Computed values

At the transition-state theory on r²SCAN+rVV10 level, the reaction Si-O + CH3OH → Si-OCH3 + H-O of one molecule with one Si-O bond in OSG network (SiCOH) of composition Si30C10O55H30 with a third as many CH3 groups as silicon atoms (scissile bond 1.63 Å, one site picked for low product energy, Si reaction center bound to 3 O and 1 C, departing O bound to 2 Si at 151° from the scissile bond) (remark: not checked against measurements; the glass is a bond-switching model; no tunnelling or back reaction) shows a log10 of the pre-exponential factor in s⁻¹ at 25 °C, including the zero-point contribution of 14.5, a log₁₀ of the elementary-step rate constant in s⁻¹ once the molecule has reached the bond, at 400 °C of 4.8, a log₁₀ k_eff (effective rate per bond in s⁻¹, equilibrium with 1 bar gas, 400 °C) of -3.1, a log10 of the pre-exponential factor in s⁻¹ at 400 °C, including the zero-point contribution of 13.7, a log₁₀ of the elementary-step rate constant in s⁻¹ once the molecule has reached the bond, at 900 °C of 8.3 and a log₁₀ k_eff (effective rate per bond in s⁻¹, equilibrium with 1 bar gas, 900 °C) of 0.2. At the r²SCAN+rVV10 level, F-adsorbed Si(111) (θ = 10.4 F/nm², clean starting surface: 2×2 with adatoms and rest atoms) (1.53 nm² surface cell) (remark: a rebuilt layer, which a real surface needn't reach; this method missed its lab check on level shifts) shows a shift of the vacuum level from the unmodified surface, relative to the potential deep in the slab of 1.52 eV. According to r²SCAN with HSE06 band edges, interstitial Cr in HfZrO4 (space group P-1) (an ordered alloy) (remark: a lower state may be missing; less sure for a partly filled d or f shell; an unsure finite-size correction; the host's gap may be too narrow) has an E(3+/4+) - E_VBM of 0.96 eV, an E_CBM - E(3+/4+) of 4.42 eV, an E(2+/3+) - E_VBM of 2.34 eV and an E_CBM - E(2+/3+) of 3.04 eV. At the r²SCAN+rVV10 level, an O atom (bonded to 3 Ti of the surface; one of 4 alike) of reacted RuO4 (split into Ru (on Ti) and 4 × O (on Ti)) on bare TiN(111), ending in Ti (coverage 1.08 per nm²) (remark: other products may be lower) shows a shortest O–Ti_surf bond distance of 1.94 Å, a longest O–Ti bond length to the surface of 1.99 Å and a z coordinate relative to the highest non-hydrogen atom of the slab without adsorbate of 1.1 Å. According to rev-vdW-DF2, the band of the scissor of NH2 bonded to two Hf (2 modes per cell) at the reacting site after the step N-H* + HfCl4 → N-HfCl3* + HCl on aminated m-HfO2(001) (bridging NH2: 3.8 nm⁻², bridging OH: 3.8 nm⁻²) (cell area 1.1 nm²) (remark: such values missed their lab check in r2SCAN+rVV10; the product may have lower forms) has an intensity-weighted mean harmonic frequency of 1528 cm⁻¹. According to DFT (r2SCAN), a Si dangling bond (backed by two Si and one O) with added H near the interface of SiO2 on Si0.75Ge0.25(001) strained to Si (0.8 Å into the Si0.75Ge0.25 from interface 2) (remark: one site in one model; a lower structure may be missing; the same calculation in HSE06 missed its lab check) has an E_bind(H) referenced to H interstitial 8.3 Å deep in Si0.75Ge0.25, EF at valence-band maximum of Si0.75Ge0.25, positive for binding of 2.25 eV, an Eb (positive = bound) vs. H_i at 8.3 Å depth in Si0.75Ge0.25, EF = (EV + EC)/2 of Si0.75Ge0.25 of 2.52 eV and an E_bind(H) w.r.t. H_i 8.3 Å into Si0.75Ge0.25, positive if bound, EF at CBM(Si0.75Ge0.25) of 2.24 eV. At the hybrid DFT (HSE06) level, a pair made of Ti replacing Si and a Si-on-C antisite defect in 4H-silicon carbide (global-minimum configuration found for each charge state) (remark: not checked against measurements) shows a V_rel (q = +1, EF = VBM) of 17.7 Å3, a V_rel (q = +1, EF = CBM) of 18.1 Å3, a dΔE_f/dε for (001) in-plane biaxial strain (positive in tension), q = +1, εF = 0 at the VBM of -712 meV/% and a strain derivative of the defect formation energy under uniaxial tension along [100], charge state +1, Fermi level at the VBM of -281 meV/%. According to PBEsol on HSE06 geometries, C on Al's site next to Ga on Al's site in alpha-Al2O3 (space group R-3c) (charge 0, spin 1/2, about C1 symmetry) (remark: this charge is never the stable one) has a total spin population on the Al atoms of 0.06 electrons, a total spin population on the C atoms of 0.61 electrons, a total spin population on the Ga atoms of 0.01 electrons and a total spin population on the O atoms of 0.32 electrons. At the hybrid DFT (HSE06) level, Pb replacing Mg in sellaite (magnesium fluoride) (remark: a charge may not be stable) shows a lowest value of q among the stable charge states of -2 e. At the HSE06 on r²SCAN geometries level, an O atom (bonded to 1 Ga and 2 Zn; 3.72 Å from the defect) at an O vacancy with one H 3.2 Å away (charge -1; as H on metal; the missing O was bonded to 3 In and 1 Ga; the metals nearest to the vacant site are Zn at 1.4 Å, In at 1.8 Å, In at 2.3 Å, Ga at 3.0 Å and Ga at 3.5 Å) in low-density amorphous InGaZnO4 (5.53 g/cm³) (remark: such values missed their lab check; a learned potential made the glass; metals trap two of the electrons, and in HSE06 such forms are almost never as stable as charge +1; includes a lasting rearrangement of the glass) shows a ¹⁷O NMR quadrupolar coupling parameter C_Q of 5.48 MHz. At the rev-vdW-DF2 level, the ZrSSe-on-SnS2 bilayer, AbC AbC stacked, with the ZrSSe layer ordered S-Zr-Se upward (sites labeled bottom to top, uppercase for anions and lowercase for cations, strained to the same lattice parameter) (remark: not checked against measurements; sensitive to the choice of valence shells) shows a vertical separation between the closest atomic planes of neighboring layers of 2.908 Å. At the PBEsol on HSE06 geometries level, Y replacing Hf in zircon-type hafnium silicate (charge 0, spin 1/2, about C1 symmetry, nucleus: O with 1 Si at 1.60 Å, 1 Hf at 2.14 Å and 1 Y at 2.36 Å, 2.45 Å from the atom with the most spin) (remark: the defect's images may have set the spin's place) shows a ¹⁷O isotropic hyperfine coupling constant of -1.95 MHz, a ¹⁷O dipolar hyperfine coupling T (A∥ = a_iso + 2T) of -13.2 MHz, an electric quadrupole interaction constant eQV_zz/h of O-17 of 3.37 MHz and a N↑ − N↓ in the atom's Voronoi cell of 0.081 electrons.